Computed values

Crystal  Symmetry  Case  Functional  Remark  Result  measured
1T-tantalum disulfide  -  two-dimensional crystal, 1-layer-thick film  PBE+D3(BJ)  -  E_f -1.05 eV atom⁻¹  -
orthorhombic HfTiZr2O8  C222, orthorhombic  -  SevenNet-0 (machine-learned potential)  doubtful: the cell and its end members may not have kept one structure  energy of mixing ΔE_mix (reference states: HfZrO4 and TiZrO4, both in space group I-4m2) 3.533 meV/atom  -
hcp Ag  P63/mmc  (0001) surface, 4.7 Å film  DFT-LDA  doubtful: it includes the strain energy of another functional's geometry  surface energy γ 1.15 J m⁻²  Ag (Fm-3m): mean surface energy = 1.14 J/m²
orthorhombic Fe3CoNi2Sn6  Cmmm, orthorhombic  -  MACE-MPA-0 (machine-learned potential)  -  modulus of rigidity (Hill average) 56.31 GPa; Hill Young's modulus EH 144.3 GPa; maximum zone-centre vibrational frequency of the computational cell 225.8 cm-1; energy of mixing ΔE_mix (reference states: FeCoSn2 and FeNiSn2, both in space group P6/mmm) 2.628 meV/atom  -
AlCu  -  thin film exposing the (100) face, about 11 Å thick, with titanium in place of the outermost aluminum  r²SCAN  doubtful  WF 3.99 eV  -
monoclinic Ge3HfSi2N8  C2, monoclinic  -  PET-MAD-S 1.6+D3(BJ) (machine-learned potential)  doubtful: the cell and its end members may not have kept one structure  energy of mixing ΔE_mix (reference states: Ge3Si3N8 and Ge3Hf3N8, both in space group C2) 42.46 meV/atom  -
SnGeSeTe  R3m  (11-20) surface, 4.2 Å film  revPBE  doubtful: it includes the strain energy of another functional's geometry  surface energy γ 0.15 J m⁻²  -
tetragonal Sr2HfSnO6  I4/m, tetragonal  -  HSE06@PBE  -  calculated band-gap energy 5.97 eV  -
Mo2SSe3  P3m1  Nb substituting for Mo (next to 6 Se), 25% Nb  r²SCAN+D3(BJ)  doubtful: the moment doesn't fit the electron count, so bands are partly filled on this k-mesh  net spin magnetization integrated over the cell 0.756 μ_B; maximum atom-resolved spin moment 0.490 μ_B  -
cubic titanium monohydride  Fm-3m, cubic  neutral titanium monovacancy, supercell size: 54 atoms, chemical potential limit: H-rich  rev-vdW-DF2  doubtful: it includes the strain energy of another functional's geometry  formation energy 0.87 eV  -
cubic SiGe7  P-43m, cubic  -  GGA-PBE  -  cell volume per atom 23.4 A^3/atom  -
cubic NiTi2 (111) surface  Fm-3m, cubic  film 10.0 angstroms in thickness  GGA-PBEsol  -  DOS within ~0.2 eV of EF 1.747 states/eV per atom  -